Computed values

| Crystal | Symmetry | Functional | Remark | Formation energy [eV atom⁻¹] |
|---|---|---|---|---|
| monoclinic Bi4Te4I3Cl | Cm | rVV10 | - | -0.6 |
| orthorhombic ZrAlSb2 | Amm2 | r²SCAN | - | -0.5 |
| tetragonal RhPt | P4/mmm | rVV10 | - | 0.0 |
| orthorhombic Li3Sc3Ag3AlGa2 | Imm2 | rev-vdW-DF2 | doubtful: it includes the strain energy of another functional's geometry | -0.4 |
| triclinic CuNb2S6 | P-1 | optPBE-vdW | - | -0.7 |
| trigonal AlGa3Se4F4 | P3m1 | PBEsol+D3 | - | -1.5 |
| tetragonal Y3Sc2AlN6 | P4/mmm | r2SCAN+SOC | - | -1.7 |
| PbMg3TeSSe2 | Cm | PET-OMat-S (machine-learned potential) | - | -1.0 |
| rhombohedral CdTi2C | R3m | r²SCAN | - | -0.6 |
| rhombohedral Hf2Ti3Pt | R-3m | HSE06 | - | -0.5 |
| orthorhombic Sr2AgZn | Amm2 | BEEF-vdW | - | -0.3 |
| tetragonal AuTi2As3 | P-4m2 | PET-OMat-S (machine-learned potential) | - | -0.5 |
| Hf4PdAl | I422 | r²SCAN | - | -0.4 |
| monoclinic Ga2Ge2O7 | C2/m | HSE06 | - | -1.7 |
| Sc2TeSe | R-3m | HSE06 | doubtful: it includes the strain energy of another functional's geometry | -1.5 |
| rhombohedral Cd4MgS4Se | R3m | r²SCAN | - | -1.0 |
| hexagonal SrPt3Ag2 | P6/mmm | AM05 | - | -0.4 |
| trigonal Sc2InAlN4 | P3m1 | r²SCAN | - | -1.3 |
| rhombohedral Sn7STe6 | R-3m | SG4 | doubtful: it includes the strain energy of another functional's geometry | -0.3 |
| monoclinic K2Na2Cu4Te3Se | Cm | HSE06 | - | -0.7 |
| tetragonal Hf2Ir | I4/mmm | PET-MAD-S 1.6 (machine-learned potential) | - | -0.7 |
| monoclinic Lu4Pt4AlGa | C2/m | MS-B86bl | doubtful: it includes the strain energy of another functional's geometry | -1.2 |
| YZr3Co6Al2 | R3m | r²SCAN | - | -0.3 |
| rhombohedral ZnGa4As4S | R3m | PET-OMat-S (machine-learned potential) | - | -0.4 |